compound	case	method	remark	result
O2/TaC(100), clean surface	coverage 0.78 per nm², intact	RPBE	at best metastable, as a reacted form is lower in r2SCAN+rVV10	d_min(O_ads-Ta_surf) 2.04 angstrom
OH adsorbed on amorphous Ta2O5 with 4.7 OH per nm²	coverage 0.79 per nm², intact	r2SCAN+rVV10	one small patch, and a learned potential made the glass; the surface is metastable, as it has a lower form; at best metastable, as a reacted form is lower in r2SCAN+rVV10	d_min(O_ads-Ta_surf) 1.91 angstrom; largest-magnitude change in O-H bond length on adsorption (signed) -0.013 angstrom